{"formula": "V2Cr3", "sg": "I4/mmm, no. 139", "case": "(110) in-plane biaxial strain of +0.5%", "xc": "PBEsol", "lowest zone-center optical phonon frequency (negative if imaginary) [cm^-1]": 134.7}